Computed values

compound	symmetry	case	theory	remark	result
In3Ti5	P63/mcm	-	r2SCAN+SOC	-	density of states N(E) averaged over approximately EF ± 0.4 eV 1.081 states/eV per atom
V2NiAu	P4/mmm	neutral Ni vacancy, 32-atom cell	r2SCAN	-	density of states N(E) averaged over approximately EF ± 0.4 eV 1.001 states/eV per atom
AuCuO2	P63/mmc	-	r2SCAN+rVV10	-	density of states N(E) averaged over approximately EF ± 0.4 eV 0.324 states/eV per atom; spin polarisation of the electronic states near the Fermi level -13.96 %; maximum atom-resolved spin moment 0.900 μB
Ta5Si3	Fmmm	Cu substituting for Si (10-fold site), 1 in 12	HSE06	-	density of states N(E) averaged over approximately EF ± 0.4 eV 0.228 states/eV per atom
Al7Rh2Ru5	P2/m	Zn_Al (site 3 of 4), sublattice concentration 1/14	r2SCAN	-	density of states N(E) averaged over approximately EF ± 0.4 eV 0.610 states/eV per atom
Ti3C2Si	P63/mmc	S_C, sublattice concentration 1/16	LDA	-	density of states N(E) averaged over approximately EF ± 0.4 eV 0.343 states/eV per atom
Ag3Ni6NbTi5	Cm	pair in the close arrangement	r2SCAN	-	density of states N(E) averaged over approximately EF ± 0.4 eV 0.782 states/eV per atom
Fe11Si5	Pm-3m	-	LDA	-	density of states N(E) averaged over approximately EF ± 0.4 eV 0.881 states/eV per atom; spin polarisation of the electronic states near the Fermi level 27.10 %; maximum atom-resolved spin moment 2.446 μB
Pb3Sr5F	Fmmm	Sb_Pb (9-fold site), sublattice concentration 1/12	optB88-vdW	-	density of states N(E) averaged over approximately EF ± 0.4 eV 0.533 states/eV per atom
BiCu2La5	I4/mcm	Ba_La (12-fold site), sublattice concentration 1/20	PBEsol	doubtful: the cells may differ in a second way, such as a distortion that only some of them made, so their differences needn't come from the stated change	density of states N(E) averaged over approximately EF ± 0.4 eV 1.184 states/eV per atom
Ni3Cu2Pt2Rh	C2/m	-	r2SCAN+rVV10	-	density of states N(E) averaged over approximately EF ± 0.4 eV 1.237 states/eV per atom; formation energy referenced to the I4/mmm phases of RhPt2Cu5 and RhPt2Ni5 27.72 meV atom⁻¹
W2V9	C2/m	-	r2SCAN	-	density of states N(E) averaged over approximately EF ± 0.4 eV 1.345 states/eV per atom
Al2CuNi3Hf2	P3m1	Fe_Ni (next to 3 Al, 1 Cu, 4 Hf and 3 Ni), Fe doping level: 8.33%	r2SCAN	-	density of states N(E) averaged over approximately EF ± 0.4 eV 0.513 states/eV per atom
RhIrLa2Mg4	Amm2	Ca_Mg (next to 2 Ir, 5 La, 4 Mg and 1 Rh), sublattice concentration 1/12	r2SCAN+SOC	-	density of states N(E) averaged over approximately EF ± 0.4 eV 0.610 states/eV per atom
NiCo	Pmmn	neutral V_Co (next to 5 Co and 7 Ni), 24 atoms/cell	PBEsol	-	density of states N(E) averaged over approximately EF ± 0.4 eV 1.099 states/eV per atom; spin polarisation of the electronic states near the Fermi level -66.66 %; total spin moment ms of the cell 26.43 μB; maximum atom-resolved spin moment 1.760 μB
Mn4ZrCaSi4	P4/mmm	-	r2SCAN	-	density of states N(E) averaged over approximately EF ± 0.4 eV 0.466 states/eV per atom; maximum atom-resolved spin moment 2.482 μB
α-VSr2O4	-	Cd_Sr, sublattice concentration 1/10	PBEsol	-	density of states N(E) averaged over approximately EF ± 0.4 eV 0.287 states/eV per atom; spin polarisation of the electronic states near the Fermi level 71.02 %; total spin moment ms of the cell 4.215 μB; maximum atom-resolved spin moment 0.635 μB
Al5PtCo2Ir2	P-1	Ga_Al (next to 6 Al, 3 Co, 4 Ir and 1 Pt), sublattice concentration 1/15	PBEsol	-	density of states N(E) averaged over approximately EF ± 0.4 eV 0.367 states/eV per atom
6H-BaFeO3	P63/mmc	-	PBEsol+SOC	-	density of states N(E) averaged over approximately EF ± 0.4 eV 0.267 states/eV per atom; maximum atom-resolved spin moment 3.455 μB; largest magnitude of the atomic orbital moment μL 0.032 μB
MoW6Nb	P4/mmm	neutral V_Mo, 32 atoms/cell	vdW-DF-cx	-	density of states N(E) averaged over approximately EF ± 0.4 eV 0.519 states/eV per atom
PdYGe2	C2/m	Au_Pd, sublattice concentration 1/8	HSE06	doubtful: the cells may differ in a second way, such as a distortion that only some of them made, so their differences needn't come from the stated change	density of states N(E) averaged over approximately EF ± 0.4 eV 0.268 states/eV per atom
RuPdSrGe2	I-4m2	neutral V_Ru, 25 atoms/cell	PBEsol	-	density of states N(E) averaged over approximately EF ± 0.4 eV 0.423 states/eV per atom
Sc6SiAs2Se3	C2/m	neutral V_Se (site 2 of 2), 36 atoms/cell	PBEsol	-	density of states N(E) averaged over approximately EF ± 0.4 eV 0.357 states/eV per atom
Ta3CrTi2C6	C2/m	-	PBEsol	-	density of states N(E) averaged over approximately EF ± 0.4 eV 0.361 states/eV per atom; spin polarisation of the electronic states near the Fermi level 10.98 %; maximum atom-resolved spin moment 1.434 μB
VTi2Si2	P4/mbm	-	MS-B86bl	-	density of states N(E) averaged over approximately EF ± 0.4 eV 0.591 states/eV per atom
Lu2AuCu	Pmc21	-	r2SCAN	-	density of states N(E) averaged over approximately EF ± 0.4 eV 0.656 states/eV per atom; Voigt–Reuss–Hill shear modulus 29.10 GPa; Hill-averaged Young's modulus 78.92 GPa; Poisson's ratio (Hill) 0.356; longitudinal wave speed cL in a polycrystal 3.299 km s⁻¹; speed of sound (shear waves, polycrystal) 1.559 km s⁻¹
Al2Zn2Mg	I4/mmm	Ag_Zn, sublattice concentration 1/10	PBEsol	-	density of states N(E) averaged over approximately EF ± 0.4 eV 0.329 states/eV per atom
Rh5Ti	Cmmm	Zr_Ti, sublattice concentration 1/6	r2SCAN+rVV10	-	density of states N(E) averaged over approximately EF ± 0.4 eV 0.974 states/eV per atom
Zn7CuSr2	C222	-	BEEF-vdW	-	density of states N(E) averaged over approximately EF ± 0.4 eV 0.514 states/eV per atom
Al5Ru6Ti	C2/m	In_Al (site 1 of 3), sublattice concentration 1/15	HSE06	-	density of states N(E) averaged over approximately EF ± 0.4 eV 0.545 states/eV per atom
Ni2SrGe	P63/mmc	-	LDA	-	density of states N(E) averaged over approximately EF ± 0.4 eV 0.626 states/eV per atom
Bi2ZrHf3P2	P3m1	Sb_Bi (next to 6 Hf), Sb doping level: 12.5%	PBEsol	-	density of states N(E) averaged over approximately EF ± 0.4 eV 0.313 states/eV per atom